Computed values

When Gd incorporated on the In sublattice (Gd_In) in ZnInGaO₄ (R3m) (ordered host, 1×10²⁰ defects per cm³ in charge state 0) is calculated with r2SCAN + T-matrix and Boltzmann transport (remark: this method missed its lab check; the real, disordered material conducts heat much less well), the κ_lat perpendicular to c at room temperature is 24.5 W/mK and the κ_L ∥ c at room temperature is 16.2 W/mK.
When Cr on Al's site in wurtzite AlN (P63mc) (charge -1, 4 unpaired electrons, no free-carrier scattering, averaged over directions) is calculated with HSE06 (partly with r2SCAN force constants) + T-matrix and Boltzmann transport (remark: the same calculation in r2SCAN missed its lab check on dopants that give free carriers; the defect's scattering is probably a little low; leaves out scattering by the defect's spin or reorientation), the phonon thermal conductivity at room temperature and a defect density of 1 × 10¹⁷ cm⁻³ is 339 W/mK, the phonon thermal conductivity at room temperature and a defect density of 1 × 10¹⁸ cm⁻³ is 327 W/mK, the lattice thermal conductivity κ_l (300 K, 1e19 defects/cm³) is 269 W/mK, the κ_latt(300 K) at a defect concentration of 1×10²⁰ cm⁻³ is 141 W/mK and the κ_lat(300 K) at a defect concentration of 1×10²¹ cm⁻³ is 45.9 W/mK.
When Hf incorporated on the Al sublattice (Hf_Al) in sapphire (Al₂O₃) (q = -1, defect density 1×10²⁰ cm⁻³, without phonon-carrier scattering, orientational average) is calculated with HSE06 (partly with r2SCAN force constants) + T-matrix and Boltzmann transport (remark: the same calculation in r2SCAN missed its lab check on dopants that give free carriers; the defect's scattering is probably a little low; may not be converged in the phonon mesh), the κ_ph at room temperature for a 20 nm phonon-boundary scattering length is 9.66 W/mK, the κ_ph at room temperature for a 100 nm phonon-boundary scattering length is 13.8 W/mK and the κ_ph at room temperature for a 1000 nm phonon-boundary scattering length is 18.7 W/mK.
When interstitial Cl in 4H-SiC (P63mc) (4H polytype, charge +1, no free-carrier scattering, 1e20 defects/cm³) is calculated with r2SCAN + T-matrix and Boltzmann transport (remark: this method missed its lab check on dopants that give free carriers; the defect's scattering is probably a little low), the κ_lat perpendicular to c at room temperature is 220 W/mK and the κ_L ∥ c at room temperature is 192 W/mK.
When Cd incorporated on the Si sublattice (Cd_Si) in β-Si₃N₄ (defects of charge -2, no scattering by free electrons or holes, mean over crystal directions) is calculated with HSE06 (partly with r2SCAN force constants) + T-matrix and Boltzmann transport (remark: the same calculation in r2SCAN missed its lab check on dopants that give free carriers; the defect's scattering is probably a little low; rough, as it's largely extrapolated to long waves; this method makes the pure crystal's conductivity far too high), the κ_lat(300 K) at a defect concentration of 1×10²¹ cm⁻³ is 17.3 W/mK.
We ran HSE06 (partly with r2SCAN force constants) + T-matrix and Boltzmann transport on Mn incorporated on the Zn sublattice (Mn_Zn) in B4 ZnO (q = +1, S = 4/2, without phonon–carrier scattering, orientational average) (remark: the same calculation in r2SCAN missed its lab check on dopants that give free carriers; the defect's scattering is probably a little low; leaves out scattering by the defect's spin or reorientation; from a small supercell, whose images affect the defect strongly) and found that its phonon thermal conductivity at room temperature and a defect density of 1 × 10¹⁷ cm⁻³ is 54.1 W/mK, its phonon thermal conductivity at room temperature and a defect density of 1 × 10¹⁸ cm⁻³ is 53.9 W/mK, its lattice thermal conductivity κ_l (300 K, 1e19 defects/cm³) is 51.5 W/mK, its κ_latt(300 K) at a defect concentration of 1×10²⁰ cm⁻³ is 38.3 W/mK and its κ_lat(300 K) at a defect concentration of 1×10²¹ cm⁻³ is 15.6 W/mK.
When Ga incorporated on the Be sublattice (Ga_Be) in α-BeO (q = -1, defect density 1×10²⁰ cm⁻³, without phonon-carrier scattering, orientational average) is calculated with r2SCAN + T-matrix and Boltzmann transport (remark: this method missed its lab check on dopants that give free carriers), the LTC at room temperature with the defect modelled solely by its mass difference ΔM is 191 W/mK.
When H on O's site in monoclinic ZrO2 (P21/c) (threefold O site, charge -1, no free-carrier scattering, 1e20 defects/cm³, averaged over directions) is calculated with HSE06 (partly with r2SCAN force constants) + T-matrix and Boltzmann transport (remark: the same calculation in r2SCAN missed its lab check on dopants that give free carriers; the defect's scattering is probably a little low; the change in the bonds probably reaches beyond the atoms calculated; the host's anharmonic force constants fit less well than usual), the κ_L (300 K, defect IFC perturbation only) is 8.91 W/mK.
When a substitutional Ba atom (Ba_C) in cubic diamond (C) (defect charge +2, spin moment 2 μ_B, phonon-electron scattering not included) is calculated with HSE06 (partly with r2SCAN force constants) + T-matrix and Boltzmann transport (remark: the same calculation in r2SCAN missed its lab check on dopants that give free carriers; leaves out scattering by the defect's spin or reorientation; from a small supercell, whose images affect the defect strongly), the phonon thermal conductivity at room temperature and a defect density of 1 × 10¹⁷ cm⁻³ is 2570 W/mK, the phonon thermal conductivity at room temperature and a defect density of 1 × 10¹⁸ cm⁻³ is 2330 W/mK, the lattice thermal conductivity κ_l (300 K, 1e19 defects/cm³) is 1450 W/mK and the κ_latt(300 K) at a defect concentration of 1×10²⁰ cm⁻³ is 407 W/mK.
When Nb incorporated on the Ga sublattice (Nb_Ga) in ZB GaAs (charge state +1, 1 unpaired electron, free-carrier scattering neglected, defect concentration 1 × 10²⁰ cm⁻³) is calculated with HSE06 (partly with r2SCAN force constants) + T-matrix and Boltzmann transport (remark: the same calculation in r2SCAN missed its lab check on dopants that give free carriers; the defect's scattering is probably a little low; leaves out scattering by the defect's spin or reorientation; from a small supercell, whose images affect the defect strongly), the κ_ph at room temperature for a 20 nm phonon-boundary scattering length is 5.63 W/mK, the κ_ph at room temperature for a 100 nm phonon-boundary scattering length is 11.1 W/mK and the κ_ph at room temperature for a 1000 nm phonon-boundary scattering length is 19.2 W/mK.
When H incorporated on the Te sublattice (H_Te) in zinc-blende ZnTe (1×10²⁰ cm⁻³ defects in the +1 charge state, H displaced on relaxation into an interstitial–vacancy-like pair, without phonon–carrier scattering) is calculated with HSE06 (partly with r2SCAN force constants) + T-matrix and Boltzmann transport (remark: the same calculation in r2SCAN missed its lab check on dopants that give free carriers), the LTC at room temperature with the defect modelled solely by its mass difference ΔM is 14.1 W/mK.
We ran HSE06 (partly with r2SCAN force constants) + T-matrix and Boltzmann transport on Co incorporated on the Ge sublattice (Co_Ge) in zinc-blende GeSi (ordered structure, neutral charge state with 1 unpaired electron, defect concentration 1×10²⁰ cm⁻³) (remark: the same calculation in r2SCAN missed its lab check; leaves out scattering by the defect's spin or reorientation; rough, as its electronic state depends on the k-points; the real, disordered material conducts heat much less well) and found that its LTC at room temperature with the defect modelled solely by its mass difference ΔM is 125 W/mK and its κ_L (300 K, defect IFC perturbation only) is 32.0 W/mK.
When a substitutional Br atom (Br_Si) in diamond cubic Si (charge state +2, 1 unpaired electron, free-carrier scattering neglected, defect concentration 1 × 10²⁰ cm⁻³) is calculated with HSE06 (partly with r2SCAN force constants) + T-matrix and Boltzmann transport (remark: the same calculation in r2SCAN missed its lab check on dopants that give free carriers; leaves out scattering by the defect's spin or reorientation; from a small supercell, whose images affect the defect strongly; rough, as an atom is too loosely held to be harmonic), the κ_ph at room temperature for a 20 nm phonon-boundary scattering length is 12.9 W/mK, the κ_ph at room temperature for a 100 nm phonon-boundary scattering length is 22.7 W/mK and the κ_ph at room temperature for a 1000 nm phonon-boundary scattering length is 30.8 W/mK.
We ran r2SCAN + T-matrix and Boltzmann transport on Al incorporated on the Zn sublattice (Al_Zn) in zinc-blende ZnSe (defects of charge +1, ignoring scattering from mobile carriers) (remark: this method missed its lab check on dopants that give free carriers; the defect's scattering is probably a little low) and found that its phonon thermal conductivity at room temperature and a defect density of 1 × 10¹⁷ cm⁻³ is 18.2 W/mK, its phonon thermal conductivity at room temperature and a defect density of 1 × 10¹⁸ cm⁻³ is 18.1 W/mK, its lattice thermal conductivity κ_l (300 K, 1e19 defects/cm³) is 17.8 W/mK, its κ_latt(300 K) at a defect concentration of 1×10²⁰ cm⁻³ is 15.9 W/mK and its κ_lat(300 K) at a defect concentration of 1×10²¹ cm⁻³ is 10.6 W/mK.
When interstitial Fe in BN (F-43m) (charge -1, 1 unpaired electron, no free-carrier scattering) is calculated with PBEsol (partly with r2SCAN force constants) + T-matrix and Boltzmann transport (remark: the same calculation in r2SCAN missed its lab check on dopants that give free carriers; the defect's scattering is probably a little low; leaves out scattering by the defect's spin or reorientation; may not be converged in the phonon mesh; rough, as it's largely extrapolated to long waves; from a small supercell, whose images affect the defect strongly; sensitive to a small gap between the defect's levels), the κ_lat(300 K) at a defect concentration of 1×10²¹ cm⁻³ is 57.2 W/mK.
We ran r2SCAN + T-matrix and Boltzmann transport on Se incorporated on the O sublattice (Se_O) in monoclinic HfO₂ (O site with CN = 3, charge 0, relaxed off-site Se, defect conc. 1E20/cm³, directional avg.) (remark: this method missed its lab check; the host's anharmonic force constants fit less well than usual) and found that its κ_ph at room temperature for a 20 nm phonon-boundary scattering length is 4.53 W/mK, its κ_ph at room temperature for a 100 nm phonon-boundary scattering length is 6.68 W/mK and its κ_ph at room temperature for a 1000 nm phonon-boundary scattering length is 9.18 W/mK.
When W incorporated on the Ga sublattice (W_Ga) in monoclinic Ga₂O₃ (octahedral Ga site, charge state +2, 1 unpaired electron, no free-carrier scattering, direction-averaged) is calculated with PBEsol (partly with r2SCAN force constants) + T-matrix and Boltzmann transport (remark: the same calculation in r2SCAN missed its lab check on dopants that give free carriers; the defect's scattering is probably a little low; leaves out scattering by the defect's spin or reorientation), the phonon thermal conductivity at room temperature and a defect density of 1 × 10¹⁷ cm⁻³ is 17.0 W/mK, the phonon thermal conductivity at room temperature and a defect density of 1 × 10¹⁸ cm⁻³ is 16.9 W/mK, the lattice thermal conductivity κ_l (300 K, 1e19 defects/cm³) is 16.4 W/mK, the κ_latt(300 K) at a defect concentration of 1×10²⁰ cm⁻³ is 13.2 W/mK and the κ_lat(300 K) at a defect concentration of 1×10²¹ cm⁻³ is 7.05 W/mK.
When Mg incorporated on the Sn sublattice (Mg_Sn) in cassiterite (SnO₂) (q = -1, S = 1/2, no electron-phonon scattering, orientational average) is calculated with HSE06 (partly with r2SCAN force constants) + T-matrix and Boltzmann transport (remark: the same calculation in r2SCAN missed its lab check on dopants that give free carriers; the defect's scattering is probably a little low; leaves out scattering by the defect's spin or reorientation; the change in the bonds probably reaches beyond the atoms calculated), the phonon thermal conductivity at room temperature and a defect density of 1 × 10¹⁷ cm⁻³ is 47.7 W/mK, the phonon thermal conductivity at room temperature and a defect density of 1 × 10¹⁸ cm⁻³ is 47.5 W/mK, the lattice thermal conductivity κ_l (300 K, 1e19 defects/cm³) is 45.3 W/mK, the κ_latt(300 K) at a defect concentration of 1×10²⁰ cm⁻³ is 33.3 W/mK and the κ_lat(300 K) at a defect concentration of 1×10²¹ cm⁻³ is 13.9 W/mK.
When Cr incorporated on the Al sublattice (Cr_Al) in zinc-blende AlP (F-43m) (defect charge +1, spin moment 2 μ_B, phonon-electron scattering not included) is calculated with PBEsol (partly with r2SCAN force constants) + T-matrix and Boltzmann transport (remark: the same calculation in r2SCAN missed its lab check on dopants that give free carriers; the defect's scattering is probably a little low; leaves out scattering by the defect's spin or reorientation), the phonon thermal conductivity at room temperature and a defect density of 1 × 10¹⁷ cm⁻³ is 82.6 W/mK, the phonon thermal conductivity at room temperature and a defect density of 1 × 10¹⁸ cm⁻³ is 82.1 W/mK, the lattice thermal conductivity κ_l (300 K, 1e19 defects/cm³) is 78.0 W/mK, the κ_latt(300 K) at a defect concentration of 1×10²⁰ cm⁻³ is 56.5 W/mK and the κ_lat(300 K) at a defect concentration of 1×10²¹ cm⁻³ is 25.0 W/mK.
When Mn incorporated on the Ga sublattice (Mn_Ga) in wurtzite GaN (q = +2, S = 2/2, without phonon–carrier scattering, orientational average) is calculated with HSE06 (partly with r2SCAN force constants) + T-matrix and Boltzmann transport (remark: the same calculation in r2SCAN missed its lab check on dopants that give free carriers; the defect's scattering is probably a little low; leaves out scattering by the defect's spin or reorientation; the change in the bonds probably reaches beyond the atoms calculated; from a small supercell, whose images affect the defect strongly), the phonon thermal conductivity at room temperature and a defect density of 1 × 10¹⁷ cm⁻³ is 238 W/mK, the phonon thermal conductivity at room temperature and a defect density of 1 × 10¹⁸ cm⁻³ is 236 W/mK, the lattice thermal conductivity κ_l (300 K, 1e19 defects/cm³) is 220 W/mK, the κ_latt(300 K) at a defect concentration of 1×10²⁰ cm⁻³ is 158 W/mK and the κ_lat(300 K) at a defect concentration of 1×10²¹ cm⁻³ is 83.1 W/mK.
When Ni incorporated on the In sublattice (Ni_In) in cubic In₂O₃ (site In (S₆), q = -1, 2 unpaired electrons, free-carrier scattering off, N_def = 1×10²⁰/cm³) is calculated with HSE06 (partly with r2SCAN force constants) + T-matrix and Boltzmann transport (remark: the same calculation in r2SCAN missed its lab check on dopants that give free carriers; the defect's scattering is probably a little low; leaves out scattering by the defect's spin or reorientation), the κ_L (300 K, defect IFC perturbation only) is 12.5 W/mK.
When vanadium incorporated on the In sublattice in zinc-blende InAs (F-43m) (neutral defect with 2 unpaired electrons, concentration 1 × 10²⁰ cm⁻³) is calculated with r2SCAN + T-matrix and Boltzmann transport (remark: this method missed its lab check; leaves out scattering by the defect's spin or reorientation; the host's gap nearly or wholly closes in this functional), the LTC at room temperature with the defect modelled solely by its mass difference ΔM is 20.7 W/mK and the κ_L (300 K, defect IFC perturbation only) is 20.1 W/mK.
We ran r2SCAN + T-matrix and Boltzmann transport on a P interstitial (Pᵢ) in cubic BAs (1E20 defects/cc, defect charge +1, free-carrier scattering off) (remark: this method missed its lab check on dopants that give free carriers) and found that its κ_L (300 K, massless defect, IFC perturbation only) is 86.9 W/mK.
We ran r2SCAN + T-matrix and Boltzmann transport on an O interstitial (Oᵢ) in wurtzite InN (q = +1, spin 1/2, defects at 1×10²⁶ m⁻³, phonon-electron scattering omitted, mean over crystal directions) (remark: this method missed its lab check on dopants that give free carriers; the defect's scattering is probably a little low; leaves out scattering by the defect's spin or reorientation; rough, as an atom is too loosely held to be harmonic) and found that its κ_L (300 K, massless defect, IFC perturbation only) is 58.8 W/mK.
We ran r2SCAN + T-matrix and Boltzmann transport on Sr on In's site in zinc-blende InP (F-43m) (charge -1, no free-carrier scattering, 1e20 defects/cm³) (remark: this method missed its lab check on dopants that give free carriers; the defect's scattering is probably a little low) and found that its κ_ph at room temperature for a 20 nm phonon-boundary scattering length is 3.67 W/mK, its κ_ph at room temperature for a 100 nm phonon-boundary scattering length is 7.60 W/mK and its κ_ph at room temperature for a 1000 nm phonon-boundary scattering length is 13.2 W/mK.
We ran HSE06 (partly with r2SCAN force constants) + T-matrix and Boltzmann transport on W incorporated on the Ge sublattice (W_Ge) in argutite (GeO₂) (q = +1, S = 1/2, no electron-phonon scattering, orientational average) (remark: the same calculation in r2SCAN missed its lab check on dopants that give free carriers; the defect's scattering is probably a little low; leaves out scattering by the defect's spin or reorientation) and found that its phonon thermal conductivity at room temperature and a defect density of 1 × 10¹⁷ cm⁻³ is 52.4 W/mK, its phonon thermal conductivity at room temperature and a defect density of 1 × 10¹⁸ cm⁻³ is 52.2 W/mK, its lattice thermal conductivity κ_l (300 K, 1e19 defects/cm³) is 50.2 W/mK, its κ_latt(300 K) at a defect concentration of 1×10²⁰ cm⁻³ is 40.1 W/mK and its κ_lat(300 K) at a defect concentration of 1×10²¹ cm⁻³ is 21.1 W/mK.
When Y incorporated on the Ga sublattice (Y_Ga) in zinc-blende GaSb (F-43m) (uncharged, Y shifted off its lattice site, akin to an interstitial next to a vacancy, 1E20 defects per cm³) is calculated with PBEsol (partly with r2SCAN force constants) + T-matrix and Boltzmann transport (remark: the same calculation in r2SCAN missed its lab check; from a small supercell, whose images affect the defect strongly; the host's gap nearly or wholly closes in this functional), the κ_ph at room temperature for a 20 nm phonon-boundary scattering length is 2.34 W/mK, the κ_ph at room temperature for a 100 nm phonon-boundary scattering length is 3.56 W/mK and the κ_ph at room temperature for a 1000 nm phonon-boundary scattering length is 5.61 W/mK.